First-principles data

Calculations on SrBiFeTiO6 (R3) with Boltzmann equation in r2SCAN+U (remark: without scattering by spins) yield a ratio of the lattice thermal conductivity in r2SCAN+U at 300 K in the best direction to that in the worst of 1.04, a lattice thermal conductivity in r2SCAN+U at 300 K in the worst direction of 2.72 W/(m K) and a mean lattice thermal conductivity at 300 K by the Boltzmann equation in r2SCAN+U of 2.79 W/(m K).

Calculations on MnF3 (C2/c) with Boltzmann equation in r2SCAN+U (remark: without scattering by spins) yield a ratio of the lattice thermal conductivity in r2SCAN+U at 300 K in the best direction to that in the worst of 1.7, a lattice thermal conductivity in r2SCAN+U at 300 K in the worst direction of 3.27 W/(m K) and a mean lattice thermal conductivity at 300 K by the Boltzmann equation in r2SCAN+U of 4.46 W/(m K).